formula	space group	method	result
Al6 As5 Ga1 P2	R3m	PET-OMat-S (machine-learned potential)	elastic constant C44 36.42 GPa; Poisson's ratio (Hill average) 0.255; Vickers hardness (empirical estimate) 6.210 GPa; longitudinal speed of sound in a polycrystal 5.992 km/s; transverse speed of sound in a polycrystal 3.437 km/s; elastic Debye temperature 401.1 K
Pd2 Si2 Zr1	I4/mmm	PET-OMAD-S (machine-learned potential)	elastic constant C44 71.52 GPa; Poisson's ratio (Hill average) 0.341; longitudinal speed of sound in a polycrystal 5.651 km/s; transverse speed of sound in a polycrystal 2.777 km/s; elastic Debye temperature 372.5 K
Fr2NaBiH2F4	I4/mmm	PET-MAD-S 1.6 (machine-learned potential)	elastic constant C44 17.01 GPa; Poisson's ratio (Hill average) 0.159; longitudinal speed of sound in a polycrystal 3.162 km/s; transverse speed of sound in a polycrystal 2.013 km/s; elastic Debye temperature 241.7 K
Cd1 Mg1 S3 Zn1	R3m	PET-OMAD-S (machine-learned potential)	elastic constant C44 17.11 GPa; Poisson's ratio (Hill average) 0.353; longitudinal speed of sound in a polycrystal 4.883 km/s; transverse speed of sound in a polycrystal 2.325 km/s; elastic Debye temperature 277.3 K
Sc2SiTe	R-3m	PET-OMat-S (machine-learned potential)	elastic constant C44 51.54 GPa; Poisson's ratio (Hill average) 0.258; longitudinal speed of sound in a polycrystal 5.152 km/s; transverse speed of sound in a polycrystal 2.941 km/s; elastic Debye temperature 341.4 K
Ba3 In4 O9	R32	SevenNet-l3i5 (machine-learned potential)	elastic constant C44 24.93 GPa; Poisson's ratio (Hill average) 0.325; longitudinal speed of sound in a polycrystal 4.930 km/s; transverse speed of sound in a polycrystal 2.513 km/s; elastic Debye temperature 331.9 K
Ba1 Si3 Zn4	P4/mmm	PET-OMat-S (machine-learned potential)	elastic constant C44 51.88 GPa; Poisson's ratio (Hill average) 0.230; longitudinal speed of sound in a polycrystal 4.837 km/s; transverse speed of sound in a polycrystal 2.865 km/s; elastic Debye temperature 351.0 K
AgCuIn2Te4	I-42m	DFT (PBEsol)	elastic constant C44 23.85 GPa; Poisson's ratio (Hill average) 0.341; longitudinal speed of sound in a polycrystal 3.414 km/s; transverse speed of sound in a polycrystal 1.678 km/s; elastic Debye temperature 178.1 K
Ag1 Ge1 Rh2	P4/mmm	PET-OMat-S (machine-learned potential)	elastic constant C44 80.35 GPa; Poisson's ratio (Hill average) 0.379; longitudinal speed of sound in a polycrystal 4.663 km/s; transverse speed of sound in a polycrystal 2.060 km/s; elastic Debye temperature 280.6 K
NaCuSe	P-6m2	vdW-DF	elastic constant C44 7.26 GPa; Poisson's ratio (Hill average) 0.307; longitudinal speed of sound in a polycrystal 3.750 km/s; transverse speed of sound in a polycrystal 1.980 km/s; elastic Debye temperature 233.6 K
ordered Cd$_{0.25}$Hg$_{0.75}$Te	I-42m	DFT (PBEsol)	elastic constant C44 20.59 GPa; Poisson's ratio (Hill average) 0.348; longitudinal speed of sound in a polycrystal 2.871 km/s; transverse speed of sound in a polycrystal 1.387 km/s; elastic Debye temperature 142.5 K
In1 O6 Sc3	R-3	MACE-MPA-0 (machine-learned potential)	elastic constant C44 70.50 GPa; Poisson's ratio (Hill average) 0.310; longitudinal speed of sound in a polycrystal 7.428 km/s; transverse speed of sound in a polycrystal 3.895 km/s; elastic Debye temperature 557.2 K
Al1 Au1 Ti1 Zn1	F-43m	HSE06 hybrid DFT	elastic constant C44 41.45 GPa; Poisson's ratio (Hill average) 0.432
MgSiF6	R-3	SevenNet-0 (machine-learned potential)	elastic constant C44 44.90 GPa; Poisson's ratio (Hill average) 0.126; longitudinal speed of sound in a polycrystal 5.546 km/s; transverse speed of sound in a polycrystal 3.629 km/s; elastic Debye temperature 518.1 K
Nb1 Ru1 Si2	P4/nmm	PET-OMat-S (machine-learned potential)	elastic constant C44 107.2 GPa; Poisson's ratio (Hill average) 0.252; longitudinal speed of sound in a polycrystal 6.409 km/s; transverse speed of sound in a polycrystal 3.690 km/s; elastic Debye temperature 492.6 K
Cu1 In1 Ru1	P4/nmm	PET-MAD-S 1.6 (machine-learned potential)	elastic constant C44 67.19 GPa; Poisson's ratio (Hill average) 0.312; longitudinal speed of sound in a polycrystal 4.628 km/s; transverse speed of sound in a polycrystal 2.419 km/s; elastic Debye temperature 325.5 K